The (11-20) surface of ScHf2Zr4 (R-3m) (6.4 Å film) was studied in HSE, where its density of states within about 0.2 eV of the Fermi energy equals 0.621 states/eV per atom.
Within HSE, Zr2AuZn(110) surface (No. 123) (film thickness 6.6 Å) is found to have a density of states within about 0.2 eV of the Fermi energy of 0.774 states/eV per atom.
Within vdW-DF3-opt1, a (10-10) film of Zr3O (~8 Å thick) is found to have a density of states within about 0.2 eV of the Fermi energy of 0.810 states/eV per atom.
HgSb2(110) surface (No. 141) (film thickness 10.3 Å) was studied in HSE12s (remark: doubtful), where its density of states within about 0.2 eV of the Fermi energy equals 0.328 states/eV per atom.
A (110) film of TaAuAg (about 8 Å thick, with Cu for the outermost Ag) was studied in r²SCAN, where its density of states within about 0.2 eV of the Fermi energy equals 0.610 states/eV per atom.
Within GGA-PBEsol, a (010) film of MnIr5 (thickness ~11 Å, Co replacing the outermost Ir atoms) is found to have a density of states within about 0.2 eV of the Fermi energy of 1.540 states/eV per atom, a spin polarization near the Fermi level of -15.13 % and a maximum local spin moment of 2.010 μ_B.
A (100) film of VRh8 (approx. thickness: 8 Å, orientation: {110} (parent cubic basis), substitution: Co for outermost Rh) was studied in GGA-PBEsol (remark: doubtful), where its density of states within about 0.2 eV of the Fermi energy equals 1.501 states/eV per atom, its spin polarization near the Fermi level equals -32.56 % and its maximum local spin moment equals 1.969 μ_B.
Within DFT-LDA, Ni3Ge2(0001) surface (No. 166) (film thickness 12.2 Å) is found to have a density of states within about 0.2 eV of the Fermi energy of 0.617 states/eV per atom.
Within HSE, Hf4InGaN2 (No. 187) is found to have a density of states within about 0.2 eV of the Fermi energy of 0.256 states/eV per atom.
Within HSE, ScRu2Bi(110) surface (No. 225) (film thickness 9.1 Å) (remark: doubtful) is found to have a density of states within about 0.2 eV of the Fermi energy of 0.281 states/eV per atom.
The (001) surface of SrPd5Bi2 (Immm) (17.2 Å film) was studied in r2SCAN+SOC, where its density of states within about 0.2 eV of the Fermi energy equals 0.495 states/eV per atom.
A sheet of WReSe4 (No. 59) (1L nanosheet) was studied in rVV10, where its density of states within about 0.2 eV of the Fermi energy equals 0.409 states/eV per atom.
NbPt3Al2(101) surface (No. 123) (film thickness 13.7 Å) was studied in HSE, where its density of states within about 0.2 eV of the Fermi energy equals 0.399 states/eV per atom.
Within mBEEF, ScMnGe(001) surface (No. 139) (film thickness 13.4 Å) is found to have a density of states within about 0.2 eV of the Fermi energy of 0.741 states/eV per atom, a spin polarization near the Fermi level of -52.71 % and a maximum local spin moment of 2.263 μ_B.
A sheet of InBi2Te4 (R-3m) (1 layer) was studied in r2SCAN+D4, where its density of states within about 0.2 eV of the Fermi energy equals 0.489 states/eV per atom.
The (100) surface of TiNbSi4 (C2/m) (6.8 Å film) was studied in HSE12s, where its density of states within about 0.2 eV of the Fermi energy equals 0.421 states/eV per atom.